First-principles data

Within hybrid DFT (HSE06), Sr$_{4}$Sb$_{2}$N(100) [I4/mmm, No. 139] (slab thickness = 12.6 Å) is found to have a calculated band-gap energy of 0.00 eV.

SrAu2Al2 [P4/nmm] was studied in WC, where its calculated band-gap energy equals 0.00 eV.

Within hybrid DFT (HSE06), Sc$_{4}$Rh$_{2}$NiGa [R$\bar{3}$m, No. 166] is found to have a calculated band-gap energy of 0.00 eV.

Within HSEsol, the (010) surface of OsTe2 [Pnnm] (6.4 Å film) is found to have a calculated band-gap energy of 0.51 eV.

CaLaSe$_{2}$(001) [I4$_{1}$/amd, No. 141] (slab thickness = 8.9 Å) was studied in hybrid DFT (HSE06), where its calculated band-gap energy equals 0.00 eV.

Within hybrid DFT (HSE06), TaW2MoP4 [P-6m2] is found to have a calculated band-gap energy of 0.00 eV.

MgSc$_{2}$Hf(10$\bar{1}$0) [R$\bar{3}$m, No. 166] (slab thickness = 9.2 Å) was studied in hybrid DFT (HSE06), where its calculated band-gap energy equals 0.00 eV.

Within hybrid DFT (HSE06), BaIn$_{4}$Sb$_{2}$(010) [C2/m, No. 12] (slab thickness = 5.1 Å) is found to have a calculated band-gap energy of 0.00 eV.

Within DFT (PBEsol), Ba2LaRuS5O [I4mm] (remark: not the ground state) is found to have a calculated band-gap energy of 0.00 eV.

MnIr$_{4}$(110) [I4/m, No. 87] (slab thickness = 4.2 Å) was studied in hybrid DFT (HSE06) (remark: not the ground state), where its calculated band-gap energy equals 0.00 eV.

Within mTASK, the (101) surface of TlAlPo2 [I4/mcm] (5.4 Å film) is found to have a calculated band-gap energy of 2.31 eV.

Within hybrid DFT (HSE06), ZrO$_{2}$(110) [C2/m, No. 12] (slab thickness = 9.0 Å) is found to have a calculated band-gap energy of 5.78 eV. In the lab, bulk ZrO2 (phase not stated) shows a band gap of 5.8 eV (indirect).